DFT results

| Formula | Space group | Case | Theory | Volume [Å³/atom] |
|---|---|---|---|---|
| hexagonal Ge₂Sb₂Te₅ | - | at p = 3 GPa | DFT (LDA) | 26.6 |
| LiMn₃Fe₂O₈ | R3m | at p = 3 GPa | SevenNet-l3i5 (machine-learned potential) | 10.7 |
| Mg₅Zn₂O₇ | C2/m | ε_[010] = +4.5%, uniaxial | rigid-ion Morse (force field) | 9.6 |
| WCrGe2Si2 | Amm2 | +3% biaxial strain in the (001) plane | SevenNet-0 (machine-learned potential) | 14.4 |